Calculated properties

crystal  symmetry  system  theory  formation energy [eV]
YCuO3  Pbcm  neutral O vacancy, site 4c at 0.34 0.25 0, O-rich  r2SCAN  1.85